Simulation summary

At the rev-vdW-DF2 level, Zr(C₂H₄)I₃ at Al-terminated ZrAl₃(110) (D0₂₃ phase) shows a Zr–H bond length in the adsorbate of 2.25 Å and a maximum Zr-I bond length within the adsorbate of 2.95 Å.